Calculated properties

At the hybrid DFT (HSE06) level, tetragonal SbOCl (#129) shows a calculated smallest valence-to-conduction band separation at the same k-point of 3.63 eV. According to DFT (r2SCAN), tetragonal ScZrCN (#129) has a formation energy of -1.5 eV per atom. At the DFT (r2SCAN) level, triclinic Na2SiTeO6 (#2) shows a formation energy of -1.9 eV per atom. At the DFT code (PBEsol) level, ZrO2: monoclinic ZrO2 with 1 C and 1 Y added, and 1 Zr removed, in charge state −1, structure 7fa2c2 shows an energy relative to the starting structure of -0.20 eV. At the Quantum ESPRESSO (PBE, equivalent core) level, the H3CO–Si(O)(O)–CH2–Si–F surface dimer at a strain of −1% shows a ΔBE(Si 2p, right atom) of 1.52 eV. At the VASP (PBEsol with hybrid band edges) level, gallium-doped GeO2 with a dopant concentration of 10^16.3 cm⁻³, annealed at 750 °C after growth at 800 °C, an anion share of 1 and a hydrogen partial pressure of 10^−1 bar (remark: hydrogen from H2 or its compound with the anion, whichever gives it the lower chemical potential) shows a 300 K Fermi level of 0.558 eV, an acceptor ionization energy of 0.178 eV, a log10 dopant solubility [cm^-3] of 17.96 and a chemical potential excess over saturation of -0.699 eV. At the VASP (PBEsol) level, ZnO, doped with 10^15 cm⁻³ Li, grown at 1000 °C with anion share 1 and 10^−1 bar of hydrogen, annealed at 750 °C (remark: hydrogen from H2 or its compound with the anion, whichever gives it the lower chemical potential) shows an acceptor ionization energy of 0.234 eV. According to DFT (r2SCAN), RhAlSi (Pnma) has a formation energy of -0.6 eV per atom.